First-principles data

bare (110)-oriented niobium surface, ordered monolayer of the amine C8H19N (R-NH2 → RNH2*, R = octyl); BEEF-vdW on rev-vdW-DF2 geometries (remark: this kind of calculation missed its lab check); molecular areal density of lowest energy per molecule (candidates 3.72, 4.34 and 5.21) 4.34 molecules/nm²
clean TiO2 anatase (101), ordered monolayer of the phosphonic acid C11H26NO3P (R-PO(OH)2 → RPO3H* + H*, R = 11-aminoundecyl, H* on a surface anion); BEEF-vdW on rev-vdW-DF2 geometries (remark: this kind of calculation missed its lab check; at one density or more, protons moved, so the layer isn't quite the equation's product); molecular areal density of lowest energy per molecule (candidates 2.58, 3.45 and 5.17) 2.58 molecules/nm²
(110) face of Si with one Si–H bond per top-layer atom, ordered monolayer of the alkyne C12H5F17 (Si-H* + R-C≡CH → Si-CH=CHR*, R = 1H,1H,2H,2H-perfluorodecyl); r2SCAN+rVV10 on rev-vdW-DF2 geometries (remark: this kind of calculation missed its lab check); packing density with the lower energy per molecule (2.39 vs. 3.19) 3.19 molecules/nm²
ZrO2(-111) (monoclinic, clean surface), ordered monolayer of the carboxylic acid C12H25NO2 (R-COOH → RCOO* + H*, R = 11-aminoundecyl, H* on a surface anion); optB88-vdW on rev-vdW-DF2 geometries (remark: this kind of calculation missed its lab check); packing density with the lower energy per molecule (2.25 vs. 4.51) 2.25 molecules/nm²
clean (110) facet of RuO2, ordered monolayer of the phosphonic acid C8H19O3P (R-PO(OH)2 → RPO3H* + H*, R = octyl, H* on a surface anion); optB88-vdW on rev-vdW-DF2 geometries (remark: this kind of calculation missed its lab check; r2SCAN+rVV10's magnetism here may be an artefact; at one density or more, not every molecule is bonded to the surface; at one density or more, protons moved, so the layer isn't quite the equation's product; at one density or more, without spin, though the layer may be magnetic); molecular areal density of lowest energy per molecule (candidates 2.55, 3.4 and 5.1) 2.55 molecules/nm²
clean (110) facet of RuAl, ordered monolayer of the phosphonic acid C8H19O3P (R-PO(OH)2 → RPO3* + H2, R = octyl); optB88-vdW on rev-vdW-DF2 geometries (remark: this kind of calculation missed its lab check; r2SCAN+rVV10's magnetism here may be an artefact; at one density or more, the molecules pull a cation off the surface, and may etch it); packing density with the lower energy per molecule (3.19 vs. 3.99) 3.19 molecules/nm²
bare (111)-oriented iridium surface, ordered monolayer of the thiol C10H5F17S (R-SH → RS* + ½ H2, R = 1H,1H,2H,2H-perfluorodecyl); BEEF-vdW on rev-vdW-DF2 geometries (remark: this kind of calculation missed its lab check); molecular areal density of lowest energy per molecule (candidates 2.24, 2.62 and 3.14) 2.62 molecules/nm²
bare rutile GeO2(110), ordered monolayer of the carboxylic acid C19H38O2 (R-COOH → RCOO* + H*, R = octadecyl, H* on a surface anion); optB88-vdW on rev-vdW-DF2 geometries (remark: this kind of calculation missed its lab check; sensitive to the slab's thickness); molecular areal density of lowest energy per molecule (candidates 2.8, 3.74 and 4.2) 3.74 molecules/nm²
bare rutile SnO2(110), ordered monolayer of the phosphonic acid C12H24F3O3P (R-PO(OH)2 → RPO3H* + H*, R = 12,12,12-trifluorododecyl, H* on a surface anion); optB88-vdW on rev-vdW-DF2 geometries (remark: this kind of calculation missed its lab check; sensitive to the slab's thickness; at one density or more, not every molecule is bonded to the surface; at one density or more, a proton has passed between the heads, so the equation gives their average form; at one density or more, protons moved, so the layer isn't quite the equation's product); molecular areal density of lowest energy per molecule (candidates 2.33, 3.11 and 4.66) 2.33 molecules/nm²
bare Au(111), ordered monolayer of the carboxylic acid C12H24O2 (R-COOH → RCOO* + ½ H2, R = undecyl); rev-vdW-DF2 (remark: this kind of calculation missed its lab check; without the herringbone reconstruction); molecular areal density of lowest energy per molecule (candidates 3.92, 4.58 and 5.49) 5.49 molecules/nm²
bare (110)-oriented tungsten surface, ordered monolayer of the carboxylic acid C12H25NO2 (R-COOH → RCOO* + ½ H2, R = 11-aminoundecyl); BEEF-vdW on rev-vdW-DF2 geometries (remark: this kind of calculation missed its lab check; at one density or more, a carboxylate has bent over, and binds through its carbon too); molecular areal density of lowest energy per molecule (candidates 3.54, 4.04 and 4.72) 4.04 molecules/nm²
bare TiN(100), ordered monolayer of the phosphonic acid C7H9O3P (R-PO(OH)2 → RPO3H* + ½ H2, R = benzyl); rev-vdW-DF2 (remark: this kind of calculation missed its lab check); molecular areal density of lowest energy per molecule (candidates 3.2, 3.74 and 4.48) 3.74 molecules/nm²
β-Si3N4(0001) with 6.0 OH and 6.0 NH per nm², ordered monolayer of the silanetriol C7H10O3Si (O-H* + R-Si(OH)3 → O-Si(OH)2R* + H2O, R = benzyl); r2SCAN+rVV10 on rev-vdW-DF2 geometries (remark: this kind of calculation missed its lab check; the silanes aren't cross-linked); packing density with the lower energy per molecule (2 vs. 4) 2.00 molecules/nm²
bare (111)-oriented rhodium surface, ordered monolayer of the phosphonic acid C11H25O3P (R-PO(OH)2 → RPO3H* + ½ H2, R = undecyl); rev-vdW-DF2 (remark: this kind of calculation missed its lab check); molecular areal density of lowest energy per molecule (candidates 3.22, 4.02 and 4.6) 4.02 molecules/nm²
bare Al(111), ordered monolayer of the carboxylic acid C12H24O3 (R-COOH → RCOO* + ½ H2, R = 11-hydroxyundecyl); BEEF-vdW on rev-vdW-DF2 geometries (remark: this kind of calculation missed its lab check); molecular areal density of lowest energy per molecule (candidates 3.63, 4.15 and 4.84) 3.63 molecules/nm²
bare hexagonal La2O3(0001), ordered monolayer of the carboxylic acid C11H5F17O2 (R-COOH → RCOO* + H*, R = 1H,1H,2H,2H-perfluorodecyl, H* on a surface anion); rev-vdW-DF2 (remark: this kind of calculation missed its lab check; at one density or more, includes a rearrangement of the surface); molecular areal density of lowest energy per molecule (candidates 2.49, 2.99 and 3.74) 3.74 molecules/nm²
clean (110) facet of NiAl, ordered monolayer of the thiol C8H18S (R-SH → RS* + ½ H2, R = octyl); optB88-vdW on rev-vdW-DF2 geometries (remark: this kind of calculation missed its lab check); packing density with the lower energy per molecule (3.46 vs. 4.33) 3.46 molecules/nm²
Ta-terminated (0001) face of θ-TaN, ordered monolayer of the carboxylic acid C13H26O2 (R-COOH → RCOO* + ½ H2, R = dodecyl); optB88-vdW on rev-vdW-DF2 geometries (remark: this kind of calculation missed its lab check; at one density or more, a carboxylate has bent over, and binds through its carbon too); molecular areal density of lowest energy per molecule (candidates 3.84, 4.48 and 5.38) 3.84 molecules/nm²
bare β-Ga2O3(010), ordered monolayer of the alcohol C12H26O (R-OH → RO* + H*, R = dodecyl, H* on a surface anion); BEEF-vdW on rev-vdW-DF2 geometries (remark: this kind of calculation missed its lab check; at one density or more, includes a rearrangement of the surface); molecular areal density of lowest energy per molecule (candidates 1.46, 2.91 and 4.37) 1.46 molecules/nm²
bare TiC(100), ordered monolayer of the carboxylic acid C7H6O2 (R-COOH → RCOO* + ½ H2, R = phenyl); optB88-vdW on rev-vdW-DF2 geometries (remark: this kind of calculation missed its lab check); molecular areal density of lowest energy per molecule (candidates 3.06, 3.57 and 4.29) 4.29 molecules/nm²